Computed values

DFT (PBEsol) predicts that the (110) Cs₃BP₂ surface (space group C2/c, monoclinic) (19.8 Å thick film) has a conduction band minimum below the vacuum level of 1.13 eV. r²SCAN+D3(BJ) predicts that the (100) surface of CsPbCl2Br (space group P4/mbm) (7.7 Å film) has a conduction band minimum below the vacuum level of 2.97 eV. DFT (PBEsol) predicts that the (001) KGaSe₂ surface (space group C2/c, monoclinic) (10.7 Å thick film) has a conduction band minimum below the vacuum level of 2.92 eV. DFT (LDA) predicts that the (100) surface of Sc2InN3 (space group Pmmn) (9.6 Å film) has a conduction band minimum below the vacuum level of 4.06 eV. DFT (PBEsol) gives the (010) GaAlS₂Se surface (space group Cm, monoclinic) (11.2 Å thick film) a conduction band minimum below the vacuum level of 4.14 eV. DFT (PBEsol) predicts that the (11-20) lithium sulphide surface (space group P6₃/mmc, hexagonal) (7.8 Å thick film) has a conduction band minimum below the vacuum level of 1.77 eV. r²SCAN+SOC predicts that the (010) HgZnS₂ surface (space group Pna2₁, orthorhombic) (7.9 Å thick film) has a conduction band minimum below the vacuum level of 4.21 eV. r²SCAN+D3(BJ)-ATM gives the (100) zinc(II) oxide surface (space group Pnma, orthorhombic) (14.2 Å thick film) a conduction band minimum below the vacuum level of 4.66 eV. When ZnO (P63mc) is measured, the electron affinity is 4.4 eV (approximate value).